1. (110) Pb3SSeTe surface [I4mm, #107], 9.3 Å film: HSE06@PBE electron affinity 3.48 eV
2. Sn2SiGe3 [P3m1], (11-20) surface, 8.4 Å film, hydrogen-capped: DFT-PBEsol electron affinity 3.62 eV